Computed values

| Compound | Symmetry | Case | Theory | Remark | Result | experiment |
|---|---|---|---|---|---|---|
| Rh3Ga | Pm-3m, no. 221 | - | DFT-PBEsol | - | electron-phonon resistivity at 300 K 29 uOhm cm | - |
| NiAs-type MgSe | - | - | PBEsol on HSE06 bands + SOC | - | direction-averaged μ_e at 300 K 125.1 cm²/(V s); electron mobility in the ab plane at 300 K 114.4 cm²/(V s); electron mobility along the c axis at 300 K 146.5 cm²/(V s); average in-plane electron mobility at 300 K (strain plane) 114.4 cm²/(V s); out-of-plane component of the electron mobility μ_n under in-plane strain (300 K) 146.5 cm²/(V s); isotropically averaged hole mobility (T = 300 K) 19.73 cm²/(V s) | - |
| zincblende InP | F-43m, no. 216 | +1.6% strain applied along the [110] axis | DFT (r2SCAN) | - | calculated minimum direct band gap 0.932 eV | unstrained InP (zinc blende, F-43m): band gap = 1.34 eV (300 K) |
| wurtzite MgTe | P63mc | -0.75% biaxial strain in the (0001) plane | DFT-PBEsol | without LO-TO splitting | highest phonon wavenumber at q = 0 (without LO–TO splitting) 265 cm^-1 | - |
| wurtz-stannite Ag2CdSiS4 | - | shear strain of +2.4% between the [010] and [100] directions | hybrid DFT (HSE06) | - | nearest-neighbor distance averaged over all atoms 2.286 Å; shortest Si–neighbor distance in the first coordination shell 2.127 Å; first-shell Si bond distance (max.) 2.145 Å | - |
| CuAgZnGeS4 | I-4, no. 82 | - | rSCAN | - | CBM effective mass 0.16 mₑ | - |
| TiTa2V3N6 | P3m1 | on the lattice of TiTa2Nb3N6 | r²SCAN+D3(BJ) | - | electronic DOS in a window of about ±0.4 eV centered on the Fermi energy 0.226 states/eV per atom; near-E_F spin polarization -27.09 %; highest spin moment of any atom 0.569 μB | - |
| MgCdSn2P2As2 | P1, no. 1 | -1.5% strain applied along the [100] axis | HSEsol | - | V/N 26 A^3/atom | - |
| K2TaRuO6 | Fm-3m, no. 225 | - | DFT (r2SCAN) | not the ground state; doubtful: the cells may be in different spin or electronic states, so their differences needn't come from the stated change | V/N 12 A^3/atom | - |
| Zr10AgAu | C2/m, no. 12 | - | DFT-PBEsol | - | avg. NN distance at the Zr site (14 neighbors) 3.219 Å | - |
| BeHgGeS4 | I-4, no. 82 | - | HISS | - | bulk modulus B_0 55 GPa | - |
| MgCd2Te3 | Cmc21, no. 36 | -1.5% strain applied along the [001] axis | r²SCAN+D3(BJ) | - | calculated energy band gap 1.9 eV | - |